Relaxed structures from a DFT study of a free-standing 1.05 nm diameter [110] nanowire of HfN (Fm-3m); 24 atoms per repeat

They can include metastable forms, forms that only their symmetry keeps from distorting, and reference structures, such as a clean host or a free molecule. Many lattices were held, and may come from another functional.

A wire (12 Hf and 12 N atoms), relaxed in PBEsol:
24
Lattice="3.1866 0 0 0 20.8 0 0 -10.4 18.0133" pbc="T F F"
N 0 4.214 4.747
N 1.593 7.193 4.696
Hf 0 6.139 5.463
Hf 1.593 3.459 5.767
Hf 1.593 8.787 5.878
N 1.593 5.14 7.025
N 0 7.89 7.023
N 0 2.493 7.093
Hf 1.593 7.022 8.311
Hf 1.593 1.565 8.445
Hf 0 4.335 8.396
Hf 0 9.593 8.426
N 0 0.855 9.496
N 1.593 3.311 9.611
N 0 6.099 9.642
N 1.593 8.881 9.712
Hf 0 7.818 10.858
Hf 1.593 5.151 10.957
Hf 0 2.172 11.073
N 0 4.226 12.204
N 1.593 7.093 12.242
N 1.593 1.8 12.322
Hf 0 6.118 13.341
Hf 1.593 3.446 13.432

A wire (12 Hf and 12 N atoms), relaxed in r2SCAN:
24
Lattice="3.1866 0 0 0 20.8 0 0 -10.4 18.0133" pbc="T F F"
N 0 4.215 4.73
N 1.593 7.218 4.677
Hf 0 6.164 5.406
Hf 1.593 3.455 5.741
Hf 1.593 8.839 5.868
N 1.593 5.137 7.022
N 0 7.873 7.013
N 0 2.477 7.082
Hf 1.593 7.038 8.308
Hf 0 4.319 8.385
Hf 0 9.625 8.405
Hf 1.593 1.537 8.451
N 0 0.838 9.504
N 1.593 3.306 9.609
N 0 6.079 9.627
N 1.593 8.905 9.721
Hf 0 7.822 10.86
Hf 1.593 5.154 10.972
Hf 0 2.126 11.117
N 0 4.211 12.191
N 1.593 7.11 12.259
N 1.593 1.79 12.352
Hf 0 6.109 13.378
Hf 1.593 3.454 13.483

A wire (12 Hf and 12 N atoms, net moment 1.2 μB), relaxed in r2SCAN:
24
Lattice="3.1866 0 0 0 20.8 0 0 -10.4 18.0133" pbc="T F F"
N 0 4.213 4.732
N 1.593 7.213 4.677
Hf 0 6.165 5.407
Hf 1.593 3.453 5.737
Hf 1.593 8.84 5.857
N 1.593 5.131 7.028
N 0 7.87 7.004
N 0 2.48 7.085
Hf 1.593 7.052 8.293
Hf 0 4.314 8.382
Hf 0 9.66 8.432
Hf 1.593 1.533 8.45
N 0 0.839 9.502
N 1.593 3.311 9.602
N 0 6.074 9.624
N 1.593 8.882 9.716
Hf 0 7.816 10.855
Hf 1.593 5.145 10.991
Hf 0 2.128 11.116
N 0 4.203 12.193
N 1.593 7.098 12.24
N 1.593 1.789 12.347
Hf 0 6.147 13.402
Hf 1.593 3.443 13.488
